Computed values

TaNb2Si2 (space group P4/mbm) by HSE06 -> Debye temperature derived from elastic moduli 501.3 K
Y3GaSe2 (space group Immm) by HSE06 -> Debye temperature derived from elastic moduli 328.8 K
PbSi7C2Ge6 (space group Imm2) by PBEsol -> Debye temperature derived from elastic moduli 326.0 K
BeAl2SiAs4 (space group I-42m) by PBEsol -> Debye temperature derived from elastic moduli 415.5 K
Zn2BiSbO6 (space group R-3) by PBEsol+U+D3(BJ) -> Debye temperature derived from elastic moduli 396.1 K
CdBeSe2 (space group I-42d) by PBEsol -> Debye temperature derived from elastic moduli 278.9 K
Mg2Zn3STe4 (space group R3m) by PBEsol -> Debye temperature derived from elastic moduli 226.4 K
FeB-type HfSi by PBEsol -> Debye temperature derived from elastic moduli 405.4 K